| Crystal | System | Theory | Theoretical Eg of the thin slab before reaction, surface states included [eV] | Slab HOMO energy vs. vacuum before the reaction step [eV] | Slab LUMO energy vs. vacuum before the reaction step [eV] | Theoretical HOMO–LUMO gap of the thin slab after the step (including surface states, any gaseous product removed) [eV] | Highest occupied energy level of the slab relative to vacuum after the reaction step and removal of any gaseous product [eV] | E_LUMO − E_vac of the slab (after the step, any gaseous product desorbed) [eV] |
|---|---|---|---|---|---|---|---|---|
| α-cristobalite SiO2(101) surface with 4.9 single silanols/nm² | etch step (*O)2GeF2 + HF(g) + H2O(g) → (*O)GeF3 + *OH + H2O(g) (HF breaking the Ge-O back bond, with H2O as the proton's relay; once the site has reacted with 1 HF; Ge in place of the reacting Si atom), simulation cell of 1.63 nm² | HSE06-D3(BJ)//r²SCAN+rVV10 | 7.48 | -9.28 | -1.80 | 6.81 | -9.06 | -2.26 |